Relaxed structures from a DFT study of an O vacancy near the interface of Al2O3 on As-terminated GaAs(001)

They can include metastable forms and reference structures, such as a clean host or a free molecule. Learned potentials proposed many of the starting structures, and made any amorphous part.

A periodic cell (Al56As56Ga48H4O77, charge +2), relaxed in r2SCAN:
241
Lattice="11.3358 0 0 0 11.3358 0 -0.0883 -0.3394 31.3893" pbc="T T T"
As 10.131 4.021 0.213
As 3.601 3.544 0.281
As 1.148 6.566 0.294
As 7.508 7.341 0.341
As 0.858 0.407 0.386
H 11.294 5.27 0.399
As 10.308 10.031 0.571
As 4.828 10.162 0.74
As 6.533 0.588 0.932
Ga 8.488 5.419 1.57
Ga 11.273 2.485 1.725
Ga 2.704 5.294 1.713
Ga 5.336 2.675 1.759
Ga 0.029 8.075 1.823
Ga 5.863 8.208 1.905
Ga 2.743 11.03 1.907
Ga 8.549 10.938 2.091
As 7.04 3.965 3.026
As 4.217 6.768 3.079
As 1.349 3.882 3.225
As 9.848 6.731 3.204
As 4.111 1.176 3.312
As 9.897 1.187 3.299
As 1.428 9.498 3.269
As 7.124 9.555 3.479
Ga 5.636 5.362 4.525
Ga 8.402 2.605 4.617
Ga 11.268 5.311 4.619
Ga -0.005 11.001 4.644
Ga 2.733 2.559 4.74
Ga 2.853 8.096 4.652
Ga 5.596 11.06 4.693
Ga 8.535 8.096 4.777
As 4.238 3.979 6.031
As 1.391 6.709 6.034
As 1.362 1.077 6.1
As 7.045 1.142 6.051
As 9.844 3.946 6.066
As 7.02 6.706 6.072
As 4.204 9.585 6.062
As 9.936 9.594 6.087
Ga 11.26 2.501 7.481
Ga 5.623 2.551 7.467
Ga 2.808 5.344 7.489
Ga 8.442 5.332 7.512
Ga 0.01 8.155 7.471
Ga 5.632 8.18 7.473
Ga 2.794 10.999 7.505
Ga 8.473 11.026 7.462
As 4.23 1.109 8.871
As 9.87 1.088 8.905
As 1.377 3.909 8.875
As 7.035 3.919 8.914
As 4.215 6.776 8.893
As 9.892 6.764 8.872
As 1.391 9.563 8.902
As 7.059 9.598 8.87
Ga 2.803 2.51 10.306
Ga 8.45 2.502 10.326
Ga 11.287 5.332 10.294
Ga 5.633 5.37 10.31
Ga 2.803 8.176 10.337
Ga 8.472 8.172 10.294
Ga 5.661 11.044 10.293
Ga 11.289 10.973 10.298
As 1.391 1.049 11.673
As 4.223 3.958 11.704
As 9.838 3.955 11.718
As 1.381 6.72 11.718
As 7.079 6.752 11.728
As 4.244 9.624 11.687
As 9.858 9.578 11.729
As 7.074 1.087 11.759
Ga 11.258 2.463 13.014
Ga 5.683 2.595 13.116
Ga 11.243 8.107 13.106
Ga 5.676 8.227 13.079
Ga 2.844 11.031 13.131
Ga 2.798 5.331 13.172
Ga 8.434 5.338 13.241
Ga 8.481 10.99 13.211
As 1.351 3.788 14.435
As 1.392 9.507 14.422
As 9.931 1.112 14.538
As 4.251 1.217 14.481
As 4.288 6.83 14.501
As 9.895 6.739 14.647
As 7.019 9.564 14.612
As 7.025 3.918 14.699
Ga 0.156 11.04 15.845
Ga 11.217 5.064 15.902
Ga 2.824 8.204 15.911
Ga 5.642 11.154 15.899
Ga 2.796 2.531 15.993
Ga 8.537 2.466 16.087
Ga 5.489 5.358 16.057
Ga 8.46 8.18 16.107
As 1.903 6.099 16.999
As 9.79 9.932 17.094
As 3.691 10.223 17.143
As 1.849 0.639 17.385
As 3.681 4.381 17.444
As 7.086 0.987 17.518
As 10.118 3.632 17.508
As 7.007 6.752 17.575
H 6.03 2.083 17.759
H 1.407 6.345 18.409
Al 8.666 5.246 18.586
Al 10.068 9.82 19.407
Al 4.244 10.271 19.491
O 9.696 6.152 19.707
Al 6.514 7.508 19.908
O 10.983 8.312 19.934
O 5.031 8.757 20.02
O 8.412 10.073 20.049
O 5.327 0.293 20.066
O 8.2 4.324 20.138
O 2.265 7.492 20.223
O 2.577 10.339 20.165
Al 7.282 0.09 20.262
O 2.733 1.987 20.25
Al 1.484 0.575 20.404
O 5.489 3.242 20.4
Al 1.246 9.079 20.384
O 0.06 10.647 20.409
O 8.265 1.574 20.535
O 5.186 6.268 20.487
Al 4.451 1.792 20.561
O 0.265 1.961 20.594
O 0.363 4.643 20.587
Al 3.971 7.534 20.693
Al 7.254 3.047 20.787
O 2.865 4.683 20.796
Al 1.577 5.91 20.761
Al 1.544 3.271 20.913
Al 9.889 4.739 20.902
Al 9.779 7.412 20.95
Al 4.623 4.702 21.122
Al 9.99 1.646 21.264
Al 7.817 9.153 21.777
O 9.702 3.256 22.048
O 9.585 8.866 22.082
O 7.223 10.867 22.075
O 9.78 6.042 22.168
O 1.068 9.042 22.158
O 1.779 0.604 22.273
O 4.407 1.678 22.33
O 3.774 7.693 22.436
Al 10.94 10.117 22.36
O 10.139 0.384 22.478
O 1.328 6.364 22.485
O 7.02 2.883 22.565
O 4.859 4.492 22.843
O 1.487 3.436 22.861
Al 3.415 0.373 23.012
Al 2.086 7.902 23.006
O 4.139 10.216 22.973
O 6.694 8.473 23.161
Al 4.949 8.78 23.258
Al 5.459 2.595 23.422
Al 8.574 3.038 23.396
Al 1.359 1.793 23.547
Al 7.519 0.186 23.709
Al 1.327 5.049 23.671
Al 9.549 5.914 23.89
O 8.637 1.522 24.209
O 11.198 10.3 24.17
O 6.022 0.902 24.338
O 8.505 4.488 24.349
Al 10.045 0.388 24.509
O 2.752 1.13 24.487
O 8.779 7.371 24.454
O 8.66 10.39 24.549
O -0.027 1.782 24.582
Al 4.619 5.034 24.569
O 11.116 5.348 24.63
O 2.777 5.588 24.562
O 2.066 8.457 24.67
Al 6.743 7.644 24.823
O 5.007 3.305 24.946
O 4.939 8.222 24.937
O 6.294 5.911 25.014
Al 9.126 8.871 25.335
Al 0.785 9.501 25.383
Al 7.507 4.864 25.814
Al 3.498 8.987 25.798
Al 5.629 0.347 25.978
O 4.258 10.583 25.956
Al 2.866 0.527 26.169
Al 0.001 1.966 26.35
Al 2.749 6.027 26.343
O 7.586 8.486 26.27
O 10.738 8.736 26.29
Al 10.839 5.116 26.445
O 1.911 10.336 26.383
O 10.314 0.512 26.5
O 4.152 5.015 26.476
O 8.996 5.578 26.604
Al 4.752 3.37 26.715
O 4.479 1.505 26.831
O 1.711 1.847 26.823
O 7.001 0.044 26.923
O 10.647 3.455 26.948
O 1.152 5.609 26.938
O 6.582 3.824 26.972
O 3.181 7.667 26.965
Al 7.73 8.375 27.996
Al 11.131 8.679 28.1
Al 10.337 0.314 28.268
O 3.77 3.134 28.429
Al 8.843 5.615 28.38
O 7.45 6.708 28.521
Al 6.952 0.112 28.636
Al 1.755 2.353 28.561
O 10.564 5.496 28.642
O 9.424 8.597 28.624
Al 4.461 1.377 28.733
Al 6.841 3.546 28.731
O 1.049 7.604 28.683
O 0.202 10.339 28.668
O 11.185 1.776 28.761
Al 2.974 7.694 28.758
Al 10.57 3.535 28.933
O 8.539 3.958 28.912
Al 1.066 5.728 28.854
O 5.154 -0.257 28.993
O 6.258 1.911 29.001
O 8.811 0.02 29.126
O 2.674 0.88 29.078
O 1.077 3.892 29.111
O 2.919 5.885 29.088
O 7.126 9.518 29.226
O 4.857 7.775 29.297
O 5.69 4.833 29.411
O 2.949 9.416 29.377
Al 1.761 10.736 29.548
Al 3.921 4.476 29.631
Al 4.764 9.533 29.735
Al 6.114 6.551 29.751
Al 8.816 9.726 29.95
H 6.82 0.408 30.863

A periodic cell (Al56As56Ga48H4O77, charge +2), relaxed in r2SCAN:
241
Lattice="11.3358 0 0 0 11.3358 0 -0.0883 -0.3394 31.3893" pbc="T T T"
As 9.612 3.456 0.038
As 1.106 6.515 0.247
As 3.635 3.498 0.274
As 7.573 7.353 0.273
As 0.882 0.422 0.353
H 0.047 5.466 0.531
As 10.339 10.046 0.552
As 4.864 10.179 0.732
As 6.584 0.604 0.895
Ga 8.605 5.317 1.379
Ga 11.179 2.539 1.609
Ga 5.408 2.69 1.748
Ga 2.722 5.286 1.671
Ga 0.052 8.104 1.784
Ga 5.921 8.217 1.859
Ga 2.767 11.057 1.871
Ga 8.595 10.971 2.07
As 7.091 4.016 2.975
As 4.255 6.775 3.012
As 1.328 3.887 3.137
As 9.863 6.717 3.1
As 1.456 9.519 3.226
As 4.141 1.198 3.271
As 9.952 1.199 3.281
As 7.161 9.575 3.438
Ga 11.294 5.344 4.541
Ga 5.669 5.376 4.467
Ga 8.433 2.627 4.551
Ga 2.893 8.119 4.585
Ga 0.024 11.013 4.61
Ga 5.625 11.083 4.645
Ga 2.735 2.59 4.662
Ga 8.573 8.088 4.697
As 7.068 1.179 6
As 4.246 4.01 5.971
As 9.87 3.985 6.007
As 1.415 6.747 5.974
As 7.044 6.735 6.019
As 4.227 9.615 6.012
As 9.955 9.602 6.036
As 1.388 1.11 6.054
Ga 11.285 2.545 7.413
Ga 5.648 2.596 7.402
Ga 2.83 5.386 7.419
Ga 8.475 5.372 7.45
Ga 0.044 8.192 7.417
Ga 5.664 8.218 7.406
Ga 2.825 11.04 7.447
Ga 8.5 11.06 7.393
As 9.89 1.139 8.848
As 4.246 1.169 8.819
As 1.386 3.969 8.818
As 4.237 6.825 8.835
As 9.918 6.811 8.826
As 7.077 9.647 8.814
As 7.064 3.969 8.868
As 1.41 9.622 8.861
Ga 2.815 2.577 10.229
Ga -0.028 5.381 10.241
Ga 5.668 5.436 10.242
Ga 8.505 8.237 10.225
Ga -0.029 11.041 10.246
Ga 5.685 11.107 10.213
Ga 8.491 2.562 10.273
Ga 2.829 8.223 10.267
As 1.389 1.157 11.632
As 4.239 4.029 11.638
As 4.259 9.699 11.616
As 7.101 1.142 11.695
As 9.869 4.02 11.707
As 1.391 6.786 11.668
As 7.116 6.821 11.674
As 9.866 9.653 11.685
Ga 11.279 2.541 13.036
Ga 5.712 2.664 13.006
Ga 11.255 8.17 13.035
Ga 5.735 8.336 12.981
Ga 2.823 11.09 13.02
Ga 2.85 5.425 13.089
Ga 8.453 5.412 13.203
Ga 8.511 11.087 13.168
As 4.311 1.236 14.37
As 4.316 6.969 14.378
As 1.323 9.655 14.351
As 1.385 3.95 14.466
As 9.933 1.197 14.571
As 7.03 3.945 14.63
As 9.912 6.83 14.625
As 7.058 9.653 14.573
Ga 2.622 2.297 15.724
Ga 2.822 8.372 15.71
Ga 5.692 -0.1 15.869
Ga 5.561 5.5 15.86
Ga 0.063 11.048 15.903
Ga 11.216 5.196 15.953
Ga 8.524 2.55 16.123
Ga 8.587 8.376 16.051
As 1.844 6.467 16.928
As 3.695 10.305 17.036
As 9.604 10.192 17.291
As 1.858 0.668 17.369
As 7.166 6.734 17.375
As 7.034 1.074 17.567
As 10.127 3.743 17.554
As 3.764 5.047 17.573
H 5.92 2.134 17.761
H 1.39 6.965 18.274
Al 8.609 5.26 18.695
Al 5.223 6.788 18.713
Al 4.163 10.116 19.366
Al 10.016 9.66 19.537
O 4.734 8.432 19.633
O 9.462 6.197 19.945
O 11.037 8.178 20.019
O 5.28 0.067 20.107
O 2.533 10.237 20.134
O 8.165 4.198 20.172
O 2.691 1.843 20.317
Al 7.225 -0.069 20.369
O 5.443 3.073 20.425
O 5.002 6.066 20.421
O 2.237 7.344 20.355
O 8.347 9.823 20.378
Al 1.455 0.466 20.485
Al 1.276 8.956 20.456
O 0.043 10.523 20.524
O 8.245 1.424 20.564
Al 4.418 1.602 20.593
O 0.226 1.852 20.644
O 0.281 4.582 20.654
Al 7.222 2.903 20.812
Al 3.946 7.418 20.816
O 2.778 4.503 20.85
Al 1.552 5.782 20.886
Al 1.475 3.162 20.972
Al 9.803 4.668 21.006
Al 4.537 4.514 21.141
Al 9.993 7.316 21.183
Al 9.946 1.55 21.311
O 9.646 3.152 22.096
O 9.741 8.767 22.229
O 1.159 8.961 22.238
O 7.171 10.978 22.232
O 9.843 5.929 22.329
Al 8.099 9.455 22.301
O 1.718 0.469 22.363
O 4.366 1.579 22.363
Al 11.097 10.111 22.438
O 10.119 0.297 22.539
O 3.842 7.62 22.532
O 6.982 2.76 22.608
O 1.338 6.284 22.596
O 1.449 3.359 22.935
O 4.823 4.403 22.86
O 4.204 10.155 22.907
O 6.792 8.389 23.039
Al 3.4 0.27 23.078
Al 2.139 7.811 23.129
Al 5.057 8.755 23.236
Al 5.386 2.54 23.453
Al 8.529 2.958 23.454
Al 1.349 1.722 23.644
Al 1.315 4.966 23.798
Al 7.431 0.242 23.878
Al 9.561 5.805 24.053
O 11.182 10.229 24.245
O 8.623 1.465 24.323
O 5.914 0.877 24.436
O 8.47 4.402 24.392
O 8.58 10.222 24.354
O 2.754 1.053 24.531
O 8.775 7.321 24.453
Al 10.059 0.347 24.553
Al 4.613 4.982 24.613
O 2.786 5.574 24.628
O -0.045 1.713 24.659
O 2.146 8.512 24.745
O 11.127 5.278 24.755
Al 6.85 7.558 24.805
O 5.094 8.223 24.914
O 4.932 3.248 24.971
O 6.305 5.853 25
Al 9.171 8.81 25.36
Al 0.811 9.503 25.492
Al 3.646 8.845 25.799
Al 7.482 4.792 25.867
O 4.161 10.501 25.997
Al 5.53 0.271 26.061
Al 2.793 0.531 26.255
O 7.623 8.467 26.253
O 10.746 8.665 26.319
O 10.229 0.411 26.495
Al -0.062 1.906 26.474
O 4.207 4.98 26.503
Al 2.775 5.938 26.46
O 1.722 10.492 26.518
Al 10.841 5.067 26.604
O 8.963 5.577 26.575
O 1.699 1.936 26.802
Al 4.73 3.308 26.754
O 6.966 -0.047 26.903
O 4.421 1.446 26.869
O 10.544 3.403 26.993
O 6.553 3.74 26.978
O 1.189 5.505 27.003
O 3.238 7.605 26.98
Al 7.698 8.352 27.987
Al 11.099 8.597 28.159
Al 10.293 0.203 28.282
O 3.754 3.111 28.438
Al 8.814 5.637 28.365
O 7.379 6.684 28.45
Al 6.932 0.063 28.637
O 11.183 1.681 28.642
Al 1.733 2.344 28.562
O 10.55 5.526 28.559
O 9.38 8.52 28.642
O 1.069 7.561 28.671
O 0.148 10.251 28.716
Al 4.431 1.349 28.783
Al 6.822 3.515 28.76
Al 2.973 7.659 28.785
O 8.489 3.998 28.866
Al 1.053 5.683 28.945
O 5.127 -0.289 28.974
O 2.641 0.848 29.035
O 6.236 1.871 28.979
O 8.767 -0.076 29.118
Al 10.493 3.446 29.053
O 2.925 5.834 29.064
O 1.004 3.836 29.164
O 7.065 9.471 29.211
O 4.826 7.738 29.318
O 5.682 4.81 29.415
O 2.94 9.387 29.373
Al 1.735 10.697 29.535
Al 3.927 4.444 29.656
Al 6.107 6.531 29.748
Al 4.758 9.505 29.747
Al 8.751 9.632 30.006
H 6.86 0.43 30.825

A periodic cell (Al56As56Ga48H4O77, charge +2), relaxed in r2SCAN:
241
Lattice="11.3358 0 0 0 11.3358 0 -0.0883 -0.3394 31.3893" pbc="T T T"
As 9.612 3.458 0.017
As 1.101 6.518 0.243
As 3.648 3.511 0.251
As 7.561 7.333 0.284
As 0.883 0.419 0.356
H 0.037 5.465 0.498
As 10.334 10.043 0.542
As 4.858 10.169 0.728
As 6.574 0.596 0.904
Ga 8.581 5.292 1.379
Ga 11.161 2.521 1.603
Ga 2.704 5.269 1.671
Ga 5.392 2.678 1.755
Ga 0.036 8.083 1.791
Ga 5.903 8.191 1.859
Ga 2.757 11.034 1.878
Ga 8.581 10.95 2.075
As 7.079 3.986 2.993
As 4.236 6.747 3.025
As 1.312 3.858 3.135
As 9.845 6.688 3.104
As 1.441 9.494 3.236
As 4.127 1.175 3.28
As 9.938 1.176 3.287
As 7.145 9.547 3.441
Ga 5.647 5.34 4.484
Ga 11.273 5.307 4.549
Ga 8.413 2.586 4.572
Ga 2.869 8.081 4.603
Ga 0.002 10.982 4.625
Ga 2.71 2.556 4.673
Ga 8.55 8.053 4.706
Ga 5.606 11.046 4.658
As 7.05 1.132 6.024
As 9.854 3.943 6.027
As 4.223 3.965 5.992
As 1.394 6.697 5.995
As 7.025 6.695 6.035
As 4.211 9.571 6.03
As 1.371 1.069 6.073
As 9.935 9.559 6.051
Ga 5.616 2.536 7.426
Ga 11.263 2.494 7.44
Ga 0.016 8.138 7.437
Ga 5.641 8.165 7.434
Ga 8.476 11.004 7.422
Ga 2.806 5.331 7.451
Ga 8.447 5.321 7.469
Ga 2.802 10.988 7.469
As 4.226 1.099 8.858
As 9.87 1.079 8.877
As 1.371 3.9 8.858
As 7.031 3.913 8.885
As 4.215 6.768 8.869
As 9.89 6.753 8.854
As 1.39 9.558 8.88
As 7.057 9.585 8.853
Ga 2.791 2.493 10.283
Ga 8.45 2.498 10.289
Ga 11.279 5.316 10.266
Ga 5.632 5.358 10.277
Ga 2.806 8.166 10.305
Ga 8.479 8.17 10.272
Ga 5.653 11.024 10.266
Ga 11.289 10.97 10.271
As 1.373 1.044 11.685
As 7.073 1.076 11.73
As 9.836 3.94 11.718
As 4.212 3.951 11.69
As 1.366 6.719 11.694
As 7.078 6.743 11.717
As 4.224 9.623 11.692
As 9.854 9.587 11.727
Ga 11.237 2.446 13.034
Ga 5.667 2.56 13.068
Ga 2.766 5.316 13.131
Ga 11.255 8.11 13.078
Ga 5.679 8.223 13.05
Ga 2.811 11.014 13.142
Ga 8.44 5.335 13.22
Ga 8.485 11.019 13.198
As 4.243 1.21 14.487
As 1.332 3.79 14.456
As 4.256 6.827 14.464
As 1.336 9.514 14.479
As 9.927 1.108 14.603
As 9.908 6.748 14.644
As 7.018 9.581 14.592
As 7.041 3.853 14.662
Ga 11.218 5.081 15.921
Ga 5.41 5.224 15.887
Ga 2.802 8.184 15.896
Ga 5.656 11.163 15.898
Ga 2.773 2.504 15.991
Ga 8.589 8.328 16.025
Ga 0.076 10.985 15.958
Ga 8.526 2.46 16.158
As 1.924 6.081 17.037
As 3.678 10.217 17.115
As 7.121 6.626 17.297
As 9.575 10.132 17.287
As 1.835 0.625 17.423
As 3.706 4.357 17.441
As 7.043 0.971 17.602
As 10.095 3.712 17.578
H 5.938 2.041 17.833
H 1.45 6.291 18.467
Al 8.638 5.288 18.703
Al 5.841 7.241 19.103
Al 4.224 10.261 19.432
Al 10.039 9.695 19.534
O 9.47 6.283 19.932
O 4.971 8.649 19.861
O 11.093 8.228 20.021
O 5.308 0.216 20.122
O 8.177 4.291 20.202
O 2.6 10.329 20.179
Al 7.268 0.015 20.33
O 2.718 1.974 20.29
O 5.043 6.197 20.334
O 2.296 7.478 20.28
Al 1.479 0.574 20.371
O 5.48 3.185 20.419
Al 1.314 9.066 20.437
O 8.364 9.874 20.372
O 8.278 1.516 20.544
O 0.075 10.592 20.478
Al 4.437 1.734 20.583
O 0.248 1.953 20.602
O 0.3 4.678 20.626
Al 7.246 2.98 20.82
O 2.812 4.643 20.795
Al 1.565 5.906 20.785
Al 3.96 7.531 20.793
Al 1.502 3.269 20.942
Al 9.83 4.747 21.007
Al 4.569 4.629 21.094
Al 10.034 7.39 21.183
Al 9.98 1.64 21.282
O 9.679 3.231 22.09
O 9.785 8.851 22.212
O 1.202 9.052 22.219
O 7.207 11.064 22.207
O 1.721 0.564 22.305
O 4.37 1.674 22.35
O 9.86 6.005 22.321
Al 8.139 9.542 22.307
Al 11.151 10.212 22.408
O 10.149 0.382 22.505
O 1.352 6.381 22.519
O 3.865 7.688 22.509
O 7.007 2.83 22.609
O 4.856 4.536 22.813
O 1.478 3.452 22.89
O 4.227 10.239 22.883
Al 3.394 0.343 23.023
O 6.812 8.466 23.016
Al 2.161 7.883 23.107
Al 5.076 8.837 23.212
Al 5.412 2.592 23.445
Al 8.561 3.031 23.447
Al 1.368 1.81 23.596
Al 1.326 5.066 23.734
Al 7.459 0.322 23.852
Al 9.575 5.882 24.046
O 11.222 10.327 24.216
O 8.654 1.535 24.308
O 8.599 10.284 24.314
O 5.947 0.964 24.421
O 8.489 4.477 24.38
O 8.786 7.398 24.435
Al 10.098 0.431 24.522
O 2.759 1.114 24.49
O -0.02 1.81 24.623
Al 4.625 5.072 24.569
O 2.79 5.679 24.576
O 11.152 5.364 24.725
O 2.162 8.582 24.722
Al 6.86 7.636 24.787
O 4.92 3.333 24.928
O 5.105 8.3 24.89
O 6.32 5.931 24.984
Al 9.181 8.882 25.345
Al 0.831 9.58 25.464
Al 3.656 8.926 25.782
Al 7.494 4.869 25.851
Al 5.556 0.347 26.042
O 4.19 10.579 25.966
Al 2.816 0.598 26.217
O 7.636 8.54 26.239
O 10.764 8.743 26.289
Al -0.032 1.985 26.441
Al 2.777 6.023 26.41
O 10.265 0.484 26.458
O 4.202 5.056 26.461
O 1.762 10.545 26.495
Al 10.863 5.137 26.582
O 8.982 5.65 26.557
Al 4.729 3.387 26.72
O 4.44 1.52 26.842
O 1.725 2 26.774
O 6.986 0.021 26.887
O 6.556 3.808 26.947
O 10.565 3.473 26.963
O 1.207 5.579 26.983
O 3.249 7.677 26.957
Al 7.715 8.414 27.976
Al 11.122 8.662 28.133
Al 10.321 0.276 28.244
O 3.756 3.176 28.413
Al 8.833 5.697 28.351
O 7.4 6.746 28.441
Al 1.763 2.411 28.536
O 10.568 5.582 28.546
Al 6.949 0.129 28.622
O 11.209 1.749 28.611
O 9.404 8.586 28.613
Al 6.832 3.575 28.733
O 1.084 7.622 28.657
O 0.166 10.318 28.687
Al 4.445 1.411 28.764
O 8.501 4.057 28.84
Al 2.992 7.718 28.765
Al 1.071 5.745 28.934
O 5.144 -0.231 28.961
O 2.656 0.907 29.017
O 6.25 1.931 28.96
Al 10.514 3.503 29.037
O 8.796 0.002 29.084
O 1.023 3.897 29.142
O 2.941 5.899 29.069
O 7.101 9.54 29.202
O 4.85 7.803 29.287
O 5.687 4.864 29.383
O 2.953 9.446 29.352
Al 1.75 10.757 29.52
Al 3.936 4.498 29.648
Al 6.118 6.582 29.732
Al 4.765 9.563 29.735
Al 8.792 9.719 29.966
H 6.857 0.425 30.834

A periodic cell (Al56As56Ga48H4O77, charge +1, net moment 1 μB), relaxed in r2SCAN:
241
Lattice="11.3358 0 0 0 11.3358 0 -0.0883 -0.3394 31.3893" pbc="T T T"
As 9.63 3.472 0.036
As 3.647 3.526 0.264
As 1.117 6.528 0.256
As 7.552 7.321 0.305
As 0.881 0.409 0.373
H 0.052 5.474 0.506
As 10.334 10.03 0.553
As 4.861 10.162 0.735
As 6.572 0.594 0.917
Ga 8.584 5.29 1.398
Ga 11.165 2.527 1.623
Ga 2.708 5.275 1.686
Ga 5.388 2.681 1.761
Ga 0.043 8.075 1.807
Ga 5.902 8.187 1.876
Ga 2.76 11.027 1.89
Ga 8.582 10.946 2.082
As 7.079 3.982 3.007
As 4.239 6.747 3.046
As 9.847 6.687 3.123
As 1.319 3.859 3.153
As 4.129 1.173 3.289
As 9.941 1.171 3.297
As 1.443 9.491 3.252
As 7.147 9.545 3.454
Ga 5.651 5.337 4.501
Ga 8.415 2.582 4.584
Ga 11.276 5.303 4.566
Ga 2.871 8.079 4.621
Ga 0.005 10.98 4.638
Ga 2.714 2.553 4.687
Ga 8.552 8.051 4.721
Ga 5.609 11.045 4.67
As 7.052 1.129 6.036
As 9.856 3.937 6.04
As 4.226 3.961 6.005
As 1.396 6.694 6.01
As 4.214 9.57 6.045
As 1.373 1.066 6.087
As 7.028 6.693 6.052
As 9.937 9.557 6.063
Ga 5.62 2.534 7.44
Ga 8.479 11.001 7.437
Ga 11.266 2.49 7.457
Ga 2.809 5.328 7.466
Ga 8.451 5.316 7.486
Ga 0.017 8.135 7.451
Ga 5.643 8.164 7.454
Ga 2.805 10.985 7.486
As 4.231 1.097 8.87
As 9.871 1.075 8.891
As 1.374 3.899 8.871
As 7.033 3.908 8.898
As 4.217 6.764 8.884
As 9.893 6.751 8.865
As 1.392 9.553 8.891
As 7.061 9.585 8.868
Ga 2.798 2.493 10.297
Ga 8.449 2.492 10.308
Ga 11.284 5.317 10.283
Ga 5.636 5.355 10.296
Ga 2.804 8.161 10.323
Ga 8.479 8.163 10.288
Ga 5.659 11.028 10.286
Ga 11.289 10.961 10.287
As 1.379 1.04 11.684
As 4.218 3.949 11.705
As 9.831 3.947 11.72
As 1.37 6.714 11.714
As 7.076 6.742 11.731
As 4.23 9.618 11.696
As 9.855 9.575 11.738
As 7.073 1.077 11.756
Ga 11.24 2.452 13.021
Ga 5.673 2.573 13.105
Ga 11.249 8.098 13.104
Ga 5.674 8.222 13.073
Ga 2.821 11.012 13.144
Ga 2.781 5.316 13.158
Ga 8.438 5.335 13.243
Ga 8.48 10.997 13.216
As 1.338 3.778 14.448
As 4.246 1.202 14.496
As 4.269 6.823 14.496
As 1.357 9.506 14.468
As 9.935 1.107 14.571
As 7.021 9.554 14.616
As 7.029 3.889 14.7
As 9.897 6.741 14.667
Ga 11.216 5.059 15.913
Ga 2.806 8.183 15.914
Ga 0.097 10.99 15.919
Ga 5.64 11.134 15.907
Ga 2.78 2.507 15.997
Ga 5.446 5.297 16.001
Ga 8.533 2.455 16.124
Ga 8.531 8.247 16.104
As 1.908 6.074 17.025
As 3.676 10.206 17.149
As 9.572 10.145 17.185
As 1.834 0.622 17.413
As 10.109 3.654 17.549
As 3.684 4.352 17.451
As 7.04 6.71 17.485
As 7.038 0.993 17.568
H 5.94 2.069 17.791
H 1.417 6.297 18.444
Al 8.659 5.261 18.631
Al 10.04 9.766 19.429
Al 4.226 10.275 19.48
Al 6.335 7.437 19.669
O 9.627 6.198 19.797
O 11.027 8.287 19.943
O 5.018 8.736 19.994
O 5.303 0.277 20.093
O 8.318 9.951 20.143
Al 7.258 0.095 20.218
O 8.189 4.325 20.175
O 2.261 7.489 20.24
O 2.572 10.335 20.18
O 2.722 1.989 20.27
Al 1.472 0.581 20.385
O 5.489 3.23 20.413
O 5.126 6.251 20.432
Al 1.261 9.082 20.401
O 0.04 10.628 20.441
O 8.275 1.559 20.528
Al 4.44 1.787 20.572
O 0.253 1.964 20.598
O 0.34 4.654 20.606
Al 3.948 7.538 20.718
Al 7.253 3.028 20.806
O 2.849 4.667 20.805
Al 1.576 5.901 20.77
Al 1.526 3.269 20.937
Al 9.867 4.743 20.951
Al 9.933 7.398 21.046
Al 4.607 4.683 21.119
Al 9.983 1.651 21.275
Al 7.898 9.326 21.904
O 9.693 3.254 22.069
O 9.622 8.865 22.094
O 7.234 10.972 22.12
O 9.819 6.039 22.238
O 1.081 9.031 22.175
O 1.752 0.598 22.281
O 4.392 1.694 22.341
Al 11.001 10.167 22.375
O 10.13 0.393 22.491
O 1.328 6.363 22.495
O 3.786 7.699 22.45
O 7.023 2.865 22.585
O 4.871 4.526 22.835
O 1.476 3.443 22.881
O 4.18 10.242 22.891
Al 3.404 0.373 23.006
Al 2.097 7.889 23.036
O 6.72 8.466 23.052
Al 4.974 8.809 23.223
Al 5.451 2.591 23.441
Al 8.574 3.052 23.426
Al 1.355 1.797 23.575
Al 1.319 5.057 23.709
Al 7.524 0.256 23.764
Al 9.559 5.921 23.97
O 11.216 10.319 24.181
O 8.656 1.551 24.261
O 6.016 0.941 24.367
O 8.492 4.505 24.36
O 8.768 7.412 24.434
O 2.755 1.119 24.484
O 8.66 10.394 24.522
Al 10.062 0.405 24.553
O -0.022 1.79 24.614
Al 4.621 5.054 24.573
O 2.781 5.626 24.567
O 11.128 5.372 24.681
O 2.095 8.499 24.673
Al 6.782 7.656 24.798
O 4.96 3.318 24.937
O 4.998 8.275 24.9
O 6.304 5.934 25
Al 9.137 8.893 25.355
Al 0.802 9.527 25.407
Al 7.502 4.884 25.838
Al 3.533 9 25.796
O 4.265 10.599 25.933
Al 5.625 0.368 26.006
Al 2.869 0.556 26.185
O 7.589 8.519 26.254
O 10.748 8.746 26.286
Al -0.009 1.981 26.408
Al 2.765 6.034 26.374
O 1.918 10.369 26.4
O 10.315 0.494 26.493
O 4.179 5.043 26.464
Al 10.852 5.13 26.534
O 8.994 5.634 26.577
Al 4.742 3.385 26.72
O 4.473 1.518 26.834
O 1.729 1.893 26.803
O 7.012 0.055 26.922
O 10.612 3.465 26.954
O 6.567 3.825 26.955
O 1.186 5.598 26.962
O 3.215 7.683 26.951
Al 7.715 8.406 27.986
Al 11.131 8.677 28.115
Al 10.342 0.299 28.272
O 3.765 3.161 28.415
Al 8.844 5.673 28.364
O 7.425 6.739 28.474
Al 6.959 0.136 28.644
Al 1.756 2.376 28.554
O 10.573 5.54 28.588
O 9.414 8.6 28.61
O 11.219 1.766 28.685
Al 6.836 3.573 28.734
O 1.072 7.621 28.665
O 0.209 10.333 28.662
Al 4.459 1.401 28.751
Al 2.991 7.712 28.753
O 8.507 4.035 28.855
Al 1.076 5.742 28.908
O 5.156 -0.237 28.98
O 6.254 1.933 28.982
O 8.816 0.007 29.11
O 2.675 0.893 29.052
Al 10.546 3.523 29.054
O 1.062 3.898 29.137
O 2.939 5.9 29.071
O 7.114 9.537 29.219
O 4.862 7.795 29.283
O 5.685 4.859 29.389
O 2.963 9.434 29.363
Al 3.929 4.492 29.638
Al 1.767 10.747 29.553
Al 6.122 6.573 29.74
Al 4.778 9.552 29.737
Al 8.805 9.72 29.966
H 6.86 0.422 30.848
